trigonal IrSeI [No. 156] was studied in r²SCAN+rVV10, where its volume equals 24 Å³/atom. monoclinic CaMn₃GeO₈ [No. 8] was studied in DFT (r2SCAN), where its volume equals 11 Å³/atom.